Computed values

compound & space group & case & functional & remark & result & observed \\
\hline
CoPtGeSi & Pm & - & DFT-PBE & - & mean density of states in a window of roughly ±0.2 eV centred on E$_{F}$ 0.227 states/eV per atom & - \\
CaMg2Sb2 & P-3m1 & +1.2% uniaxial strain along [1-100] & GW (G0W0 from PBE) & - & calculated electronic band gap 1.45 eV & - \\
Zr$_{5}$C$_{2}$N$_{3}$ & R-3m & - & revPBE & doubtful: it includes the strain energy of another functional's geometry & formation enthalpy -1.37 eV per atom & - \\
NbSnSe$_{2}$Te$_{2}$ & P2/m & - & DFT-r2SCAN & - & mean density of states in a window of roughly ±0.2 eV centred on E$_{F}$ 0.400 states/eV per atom & - \\
Li2BiNbO6 & R3 & -1.5% biaxial strain in the (0001) plane, other dimensions held & DFT-PBEsol & - & average nearest-neighbor distance 1.948 angstrom; d$_{min}$(Nb–first shell) 1.920 angstrom; longest Nb bond length in the first coordination shell 2.039 angstrom & - \\
antimony telluride & - & free-standing 2D crystal, biaxially strained in plane by -3% & PBE+D3(BJ) & - & VBM depth below vacuum 4.49 eV & - \\
PbZnTe2 & P63mc & on the lattice of CdZnTe2 & DFT-PBE & - & average nearest-neighbor distance 2.713 angstrom; average distance from the Pb site to its 4 nearest neighbors 3.018 angstrom & - \\
copper antimony disulfide & Pnma & - & DFT-PBEsol & - & longest S bond length in the first coordination shell 2.481 angstrom & - \\
zinc metasilicate & C2/m & - & rigid-ion Morse (force field) & - & bulk modulus 186 GPa & ZnSiO3 (high-pressure P21/c clinopyroxene): bulk modulus 68 GPa (high-pressure phase, K0 referred to zero pressure) \\
gold & Im-3m & - & LDA (VWN) & doubtful & mean density of states in a window of roughly ±0.2 eV centred on E$_{F}$ 0.277 states/eV per atom & - \\
NbMo & R-3m & - & WC & - & mean density of states in a window of roughly ±0.2 eV centred on E$_{F}$ 0.860 states/eV per atom; mean Fermi speed 6.054 10⁵ m/s & - \\
Pb$_{6}$SeS$_{2}$Te$_{3}$ & P31m & - & DFT-r2SCAN & - & CBM effective mass 0.69 m₀ & - \\
Pb$_{2}$ZrNbO$_{6}$ & R3m & - & SevenNet-0 (machine-learned potential) & - & lowest q = 0 optical phonon frequency ν$_{opt}$ (minus sign if imaginary) -50.76 cm^-1 & - \\
V$_{3}$GeSe$_{8}$ & - & free-standing 2D crystal & DFT-PBE & - & lattice parameter a 7.006 angstrom; lattice parameter b 12.10 angstrom; average nearest-neighbor distance 2.507 angstrom; out-of-plane distance between the outermost atoms 3.053 angstrom; d$_{min}$(Se–first shell) 2.494 angstrom; longest Se bond length in the first coordination shell 2.590 angstrom & - \\
TiMoSe4 & Imma & - & DFT-PBE & - & formation enthalpy -0.72 eV per atom & - \\
Sr$_{6}$N$_{2}$BiAs & Fm-3m & - & PET-OMAD-S (machine-learned potential) & - & lowest q = 0 optical phonon frequency ν$_{opt}$ (minus sign if imaginary) -33.85 cm^-1 & - \\
Cr$_{4}$S$_{3}$OBr$_{4}$ & - & free-standing 2D crystal, biaxially strained in plane by +2% & DFT (LDA) & doubtful & CBM depth below vacuum 5.61 eV & - \\
Al$_{4}$AsSb$_{3}$ & Cmmm & - & DFT (LDA) & - & mean density of states in a window of roughly ±0.2 eV centred on E$_{F}$ 0.446 states/eV per atom & - \\
magnesium peroxide & I4$_{1}$/amd & - & PET-OMat-S (machine-learned potential) & - & total-energy difference E − E_R-3m 632.3 meV per atom & - \\
TiNbN$_{2}$ & P4/mmm & - & DFT-PBE & - & average volume per atom 10.3 Å³/atom & - \\
AlF3 & Pm-3m & +3% uniaxial strain along [001] & DFT-PBE & - & lowest q = 0 optical phonon frequency ν$_{opt}$ (minus sign if imaginary) 207.4 cm^-1; ε$_{∞}$ (isotropic average) 1.895; orientationally averaged refractive index in the long-wavelength limit 1.377; refractive index difference n$_{e}$ − n$_{o}$ 0.007 & unstrained AlF3 (R-3c): refractive index 1.376 \\
GaAlB$_{3}$N$_{5}$ & R3m & (11-20)-plane biaxial strain: +0.75% & PET-OMat-S (machine-learned potential) & - & average volume per atom 8.1 Å³/atom & - \\
Mo$_{2}$S$_{3}$Se & - & free-standing 2D crystal, uniaxial strain ε$_{xx}$ = +0.75%, x ∥ shortest lattice vector & DFT-r2SCAN & - & transverse in-plane strain ε$_{trans}$ -0.189 % & - \\
GeSi$_{2}$O$_{6}$ & C222 & [001] axis strained uniaxially by -1% & rigid-ion Morse (force field) & - & strain energy 0.405 meV per atom; uniaxial tensile stress (negative in compression) -0.852 GPa & - \\